Calculations on a surface Cu atom (bonded to 9 Cu, and to C of the adsorbate; 0.1 Å above the adsorbate-free surface's top heavy atom; one of 3 alike) beside reacted tricarbonyl(1,3-cyclohexadiene)ruthenium (split into C8H8O2Ru (on Cu) and CO (on Cu)) on clean Cu(111) (coverage 1.14 per nm²) with RPBE ΔSCF on r2SCAN+rVV10 geometries (remark: its lab check passed, but had no case like this; other products may be lower) yield a core-level Cu 2p3/2 binding energy (from the Fermi level, calibrated to one measured line) of 933.01 eV and a core-level Cu 2p3/2 binding-energy shift (relative to the substrate's own line) of 0.20 eV.